Within r²SCAN+rVV10, polar orthorhombic (Pca21) Hf₀.₅Zr₀.₅O₂ with Ho on 12.5% of the cation sites and compensating vacancies on 3.12% of the O sites (zero pressure, one Hf₁₄Zr₁₄Ho₄O₆₂ SQS) is found to have a mean Bader charge of Ho of 2.21 e, a mean Bader charge of Hf of 2.72 e, a mean Bader charge of Zr of 2.68 e and a mean Bader charge of O of -1.36 e.